compound, space group, case, method, result
V2Pd3, Cmcm, "(001) surface, 4.3 Å film", DFT-PBEsol, "near-Fermi-level density of states (DOS, window half-width ≈ 0.2 eV) 1.279 states/eV per atom"
Rb₂ZnAsH(010) surface, P2₁/m, 8.4 Å film, DFT (LDA), calculated bandgap energy 1.03 eV
PbSnS₂ (lead tin sulfide), -, "(101̄0) thin film, about 8 Å thick ({211} on the underlying cubic axes), with Zn for the outermost Pb", DFT-HSE06, calculated bandgap energy 0.98 eV
AuAlClBr₃, -, "S_Br defect (site 2 of 3) in a sheet, 1 in 18", DFT-HSE06, calculated largest gap near E_F 2.719 eV; calculated highest occupied to lowest unoccupied eigenvalue gap 1.632 eV; net spin magnetic moment per cell 1 μ_B; largest local magnetic moment (spin contribution) 0.440 μ_B